Simulation summary

DFT-r2SCAN gives Ag₂LuYSr₂Se₆ in Cm a mean interatomic distance between yttrium and its 6 nearest neighbouring atoms of 2.880 angstrom and a mean interatomic distance between lutetium and its 6 nearest neighbouring atoms of 2.836 angstrom.